methylated amorphous SiO2 (a model of SiOCH), with 2.8 Si-CH3 and 1.4 OH per nm², reaction O-H* + Ru(EtCp)2 → O-Ru(EtCp)* + EtCpH (Ru(EtCp)2 = bis(ethylcyclopentadienyl)ruthenium) at a full inhibitor layer of (dimethylamino)dimethyl(octyl)silane (bound by SiMe2(nOct)(NMe2) + H* → SiC10H23* + C2H7N; 0.7 per nm²), 1.45 nm² cell, gas at 10 Pa / transition-state theory on r²SCAN+rVV10 (remark: not checked against measurements; one patch of a glass that a learned potential made; the slab may have a lower form; with estimated vibrations) / Arrhenius Ea of the reaction from the adsorbed state at 250 °C: 2.26 eV / log10 of the first-order pre-exponential factor for reaction of the adsorbed species in s⁻¹ at 250 °C: 13.2 / log10 of the forward rate constant from the adsorbed state (s⁻¹) at 250 °C: -8.5 / log10 of the rate constant of the reverse reaction in s⁻¹ at 250 °C: 7.4 / Arrhenius activation energy for desorption of the gaseous product at 250 °C: 1.57 eV / log10 of the frequency factor for desorption of the gaseous product in s⁻¹ at 250 °C: 19.2
clean tungsten (110) surface, reaction Mo(PhEt)2 → C16H19Mo* + H* (by C-H scission; Mo(PhEt)2 = bis(ethylbenzene)molybdenum) at a full inhibitor layer of butanethiol (bound by BuSH → C4H9* + S* + ½ H2; 2.7 per nm²), less one molecule per cell,, 1.48 nm² cell, gas at 10 Pa / transition-state theory on rev-vdW-DF2//r²SCAN+rVV10 (remark: not checked against measurements; with estimated vibrations) / Arrhenius Ea of the reaction from the adsorbed state at 250 °C: 0.01 eV / log10 of the forward rate constant from the adsorbed state (s⁻¹) at 250 °C: 11.5 / log10 of the rate constant of the reverse reaction in s⁻¹ at 250 °C: 4.6
NH₂/NH-terminated amorphous Si₃N₄ (4.3 NH₂/nm², 4.3 NH/nm²), reaction N-H* + RuCpEt(CO)2 → N-RuEt(CO)2* + CpH (RuCpEt(CO)2 = dicarbonyl(cyclopentadienyl)(ethyl)ruthenium) at a full inhibitor layer of acetylacetone (enol) (bound by Hacac + NH2* → C5H7O2* + NH3; 3.4 per nm²), less one molecule per cell,, 1.16 nm² cell, gas at 10 Pa / transition-state theory on ωB97M-V//r²SCAN+rVV10 (remark: not checked against measurements; an unconfirmed saddle; its edge-sharing tetrahedra may be unusually reactive; one patch of a glass that a learned potential made; the slab has a lower form; with estimated vibrations) / Arrhenius Ea of the reaction from the adsorbed state at 250 °C: 2.83 eV / log10 of the forward rate constant from the adsorbed state (s⁻¹) at 250 °C: -15.0 / log10 of the rate constant of the reverse reaction in s⁻¹ at 250 °C: 6.2 / log10 of the reactive sticking coefficient at 250 °C: -25.1
bare Ru(0001), reaction Ru(EtCp)(dmpd) → C14H19Ru* + H* (by C-H scission; Ru(EtCp)(dmpd) = (2,4-dimethylpentadienyl)(ethylcyclopentadienyl)ruthenium) at a full inhibitor layer of acetylacetone (enol) (bound by Hacac → C5H7O2* + ½ H2; 2.5 per nm²), 1.57 nm² cell, gas at 10 Pa / transition-state theory on optB88-vdW//r²SCAN+rVV10 (remark: not checked against measurements; the inhibitors move aside, over an unknown barrier; with estimated vibrations) / Arrhenius Ea of the reaction from the adsorbed state at 250 °C: 1.46 eV / log10 of the forward rate constant from the adsorbed state (s⁻¹) at 250 °C: -0.1 / log10 of the rate constant of the reverse reaction in s⁻¹ at 250 °C: 9.3 / log10 of the reactive sticking coefficient at 250 °C: -8.8